Computed values

TiGeO<sub>4</sub> in P2/c, No. 13
functional: HSE
calculated min. direct gap: 4.258 eV

hafnium zirconium nitride (HfZr<sub>2</sub>N<sub>4</sub>) in Cm, No. 8
functional: r²SCAN
electron effective mass m*: 0.63 m₀

4H-ZnS, +0.5% uniaxial strain along [0001]
functional: BEEF-vdW
calculated bandgap energy: 2.08 eV
lab value: unstrained ZnS (4H, P63mc): band gap = 3.85 eV

LaY3P4 in Pm-3m
functional: HSE
remark: doubtful: it includes the strain energy of another functional's geometry
formation energy: -1.80 eV atom⁻¹